1. pristine (110) surface of rutile TiO2, ordered monolayer of the thiol C6H6S (R-SH → RS* + H*, R = phenyl, H* on a surface anion), 5.23 molecules per nm², 2 per cell: BEEF-vdW on rev-vdW-DF2 geometries (remark: this kind of calculation missed its lab check; sensitive to the slab's thickness; such changes were mostly too negative; not every molecule is bonded to the surface; protons moved, so the layer isn't quite the equation's product) WF shift vs. uncoated substrate (flat-band vacuum-level step) -0.56 eV
2. clean α-Al2O3(1-102) surface, ordered monolayer of the alcohol C10H5F17O (R-OH → RO* + H*, R = 1H,1H,2H,2H-perfluorodecyl, H* on a surface anion), 2.05 molecules per nm², 1 per cell: optB88-vdW on rev-vdW-DF2 geometries (remark: this kind of calculation missed its lab check; such changes were mostly too negative) WF shift vs. uncoated substrate (flat-band vacuum-level step) -0.88 eV
3. 4H-SiC(0001), with one OH on each top Si atom, ordered monolayer of the silanetriol C6H8O3Si (O-H* + R-Si(OH)3 → O-Si(OH)2R* + H2O, R = phenyl), 4.07 molecules per nm², 2 per cell: optB88-vdW on rev-vdW-DF2 geometries (remark: this kind of calculation missed its lab check; on the hexagonally stacked one of this polytype's two terraces; such changes were mostly too negative; the silanes aren't cross-linked; the uncoated slab has two close forms, which differ in work function) WF shift vs. uncoated substrate (flat-band vacuum-level step) -0.09 eV
4. bare tetragonal SrTiO3(001), TiO2-ended, ordered monolayer of the carboxylic acid C5H10O2 (R-COOH → RCOO* + H*, R = butyl, H* on a surface anion), 3.3 molecules per nm², 1 per cell: BEEF-vdW on rev-vdW-DF2 geometries (remark: this kind of calculation missed its lab check; such changes were mostly too negative) WF shift vs. uncoated substrate (flat-band vacuum-level step) -0.72 eV
5. bare Ta(110) substrate, ordered monolayer of the phosphonic acid C6H6F9O3P (R-PO(OH)2 → RPO3H* + ½ H2, R = 1H,1H,2H,2H-perfluorohexyl), 3.26 molecules per nm², 1 per cell: optB88-vdW on rev-vdW-DF2 geometries (remark: this kind of calculation missed its lab check; such changes were mostly too negative; noisy by about 0.05 eV) overlayer-induced change in work function ΔW -2.20 eV
6. bare Pt(111) substrate, ordered monolayer of the phosphonic acid C12H24F3O3P (R-PO(OH)2 → RPO3H* + ½ H2, R = 12,12,12-trifluorododecyl), 4.28 molecules per nm², 2 per cell: rev-vdW-DF2 (remark: this kind of calculation missed its lab check; such changes were mostly too negative) overlayer-induced change in work function ΔW -0.21 eV
7. bare Ni(111) substrate, ordered monolayer of the thiol C18H38S (R-SH → RS* + ½ H2, R = octadecyl), 3.85 molecules per nm², 1 per cell: r2SCAN+rVV10 on rev-vdW-DF2 geometries (remark: this kind of calculation missed its lab check; such changes were mostly too negative) overlayer-induced change in work function ΔW -1.76 eV
8. bare Al(111) substrate, ordered monolayer of the alkyne C8H6 (R-C≡CH → RCC* + ½ H2, R = phenyl), 4.15 molecules per nm², 2 per cell: r2SCAN+rVV10 on rev-vdW-DF2 geometries (remark: this kind of calculation missed its lab check; such changes were mostly too negative; a thicker slab binds a little more weakly) overlayer-induced change in work function ΔW -0.94 eV
9. hydroxylated rutile SnO2(110), with 4.7 terminal OH and 4.7 bridging OH per nm², ordered monolayer of the silanetriol C18H40O3Si (O-H* + R-Si(OH)3 → O-Si(OH)2R* + H2O, R = octadecyl), 3.11 molecules per nm², 2 per cell: r2SCAN+rVV10 on rev-vdW-DF2 geometries (remark: this kind of calculation missed its lab check; sensitive to the slab's thickness; such changes were mostly too negative; the silanes aren't cross-linked) WF shift vs. uncoated substrate (flat-band vacuum-level step) 0.38 eV
10. clean (110) facet of RuO2, ordered monolayer of the carboxylic acid C19H38O2 (R-COOH → RCOO* + H*, R = octadecyl, H* on a surface anion), 3.4 molecules per nm², 2 per cell: BEEF-vdW on rev-vdW-DF2 geometries (remark: this kind of calculation missed its lab check; r2SCAN+rVV10's magnetism here may be an artefact; such changes were mostly too negative; without spin, though the layer may be magnetic) overlayer-induced change in work function ΔW -0.74 eV
11. bare monoclinic ZrO2(001), ordered monolayer of the thiol C8H18S (R-SH → RS* + H*, R = octyl, H* on a surface anion), 2.48 molecules per nm², 2 per cell: rev-vdW-DF2 (remark: this kind of calculation missed its lab check; such changes were mostly too negative; the surface may rebuild to a lower form; includes a rearrangement of the surface) WF shift vs. uncoated substrate (flat-band vacuum-level step) -0.68 eV
12. bare AlN(10-10), ordered monolayer of the thiol C11H24S (R-SH → RS* + H*, R = undecyl, H* on a surface anion), 2.59 molecules per nm², 2 per cell: rev-vdW-DF2 (remark: this kind of calculation missed its lab check; such changes were mostly too negative) WF shift vs. uncoated substrate (flat-band vacuum-level step) -0.84 eV
13. bare β-Ga2O3(010), ordered monolayer of the phosphonic acid C6H7O3P (R-PO(OH)2 → RPO3H* + H*, R = phenyl, H* on a surface anion), 2.91 molecules per nm², 2 per cell: BEEF-vdW on rev-vdW-DF2 geometries (remark: this kind of calculation missed its lab check; such changes were mostly too negative; protons moved, so the layer isn't quite the equation's product; includes a rearrangement of the surface) WF shift vs. uncoated substrate (flat-band vacuum-level step) -1.03 eV
14. bare Ag(111) substrate, ordered monolayer of the alkyne C20H38 (R-C≡CH → RCC* + ½ H2, R = octadecyl), 3.97 molecules per nm², 2 per cell: optB88-vdW on rev-vdW-DF2 geometries (remark: this kind of calculation missed its lab check; such changes were mostly too negative; noisy by about 0.05 eV) overlayer-induced change in work function ΔW -1.32 eV
15. bare Rh(111) substrate, ordered monolayer of the phosphonic acid C8H19O3P (R-PO(OH)2 → RPO3* + H2, R = octyl), 4.6 molecules per nm², 2 per cell: BEEF-vdW on rev-vdW-DF2 geometries (remark: this kind of calculation missed its lab check; such changes were mostly too negative) overlayer-induced change in work function ΔW -0.90 eV